Simulation summary

In experiments on PbO2 (P42/mnm), the formation enthalpy is -274 kJ/mol (298 K). When PbO2 in P42/nmc is calculated with r2SCAN, the ΔE_f is -0.91 eV per atom.

When BaAcGe3 in Fddd is calculated with HSE06, the net spin moment is 0.00 μB/atom.

We ran r2SCAN on Li4NbO5 in P1 and found that its V/N is 9.6 Å^3/atom.

When ZrMnOs in Imma is calculated with r2SCAN, the calculated bandgap is 0.00 eV.

When HgNiO2 in R-3m is calculated with r2SCAN+U, the V/N is 12.9 Å^3/atom.

We ran r2SCAN+rVV10 on Sc(AsF6)F2 in P21/c and found that its V/N is 14.9 Å^3/atom.

We ran r2SCAN on a (011)-oriented surface of InMo3F12 in P21/c and found that its VBM depth below vacuum is 4.97 eV.

We ran HSE06 on Cu2ZrO4 in I41/a and found that its calculated bandgap is 3.16 eV.

When AlMo5O9 in P2/c is calculated with r2SCAN+U, the V/N is 11.1 Å^3/atom.

We ran r2SCAN on a (100)-oriented surface of MnFeSi2 in P21 and found that its work function is 4.51 eV.

When PtGaSi2 in Cmcm is calculated with r2SCAN, the density ρ is 7.52 g/cm^3, the decomposition energy (negative if stable) is 32 meV per atom, the E_coh is 4.86 eV per atom and the D(E_F) is 0.26 per eV per atom.

When Sn2Ge2Te3 in R-3m is calculated with r2SCAN, the net spin moment is 0.00 μB/atom.

We ran r2SCAN+rVV10 on a (42-3)-oriented surface of Zn3In4Te9 in C2 and found that its surface energy σ is 0.48 J/m2.

We ran r2SCAN on SrGePN3 in P21/c and found that its density ρ is 4.62 g/cm^3, its decomposition energy (negative if stable) is 144 meV per atom and its E_coh is 4.64 eV per atom.

When FeAlRh2O6 in P-6m2 is calculated with r2SCAN+U, the spin-spiral stabilization energy relative to the most stable collinear configuration is 18.6 meV per magnetic atom, the spin-spiral rotation angle per unit length is 758 ° per nm, the pitch length of the magnetic spiral is 5 Å and the angular deviation δθ from collinearity for the nearest twisted spin pair in the magnetic spiral is 60 deg.

We ran HSE06 on NbV3O4 in P4mm and found that its maximum local magnetic moment is 2.14 μ_B and its saturation magnetization is 0.00 T.

When YFeSiH in P4/nmm is calculated with r2SCAN, the bulk modulus is 95 GPa.

We ran r2SCAN on AuTl2 in P4/nmm (no spin) and found that its ΔE_f is 0.01 eV per atom.

We ran r2SCAN on CdBeO2 in P-421m and found that its ΔE_f is -2.07 eV per atom.

When CoRhBi in I-4m2 is calculated with vdW-DF-cx, the net spin moment is 0.00 μB/atom.

When a (131)-oriented surface of YNi2Pd4 in Cmmm is calculated with PBEsol, the work function is 4.30 eV.

We ran r2SCAN on Ca4Cu2ZnSn5 in Pm and found that its shear modulus μ is 26 GPa and its elastic modulus is 67 GPa.

When HfZr3W3 in P6mm is calculated with r2SCAN, the density ρ is 12.12 g/cm^3, the decomposition energy (negative if stable) is 122 meV per atom, the E_coh is 6.74 eV per atom and the D(E_F) is 0.97 per eV per atom.

When Zr3Ta2Ga2Si in Cmcm is calculated with r2SCAN, the net spin moment is 0.00 μB/atom.

We ran r2SCAN on a (100)-oriented surface of BeV2O6 in P43212 and found that its VBM depth below vacuum is 8.84 eV.

We ran r2SCAN on BaNbN2 in P4/nmm and found that its ΔE_f is -1.12 eV per atom.

We ran r2SCAN on SrLaCuN2 in Pnma and found that its density ρ is 5.88 g/cm^3, its decomposition energy (negative if stable) is -20 meV per atom and its E_coh is 4.80 eV per atom.

We ran r2SCAN+rVV10 on CdSn2As2 in C2 and found that its V/N is 29.3 Å^3/atom.

We ran r2SCAN on a (110)-oriented surface of Mn4Ga3Ge in P4/mmm and found that its surface energy σ is 1.11 J/m2.

When LiAg2F6 in C2/c is calculated with r2SCAN, the net spin moment is 0.00 μB/atom.

We ran r2SCAN on RbKBa5MgFe4W2O19 in P63mc and found that its shear modulus μ is 46 GPa and its elastic modulus is 121 GPa.

We ran r2SCAN+rVV10 on AgCd2FeTe4 in I-42m and found that its maximum local magnetic moment is 3.56 μ_B, its saturation magnetization is 0.00 T and its FM stabilisation energy against the most favourable competing order is -99 meV per magnetic atom.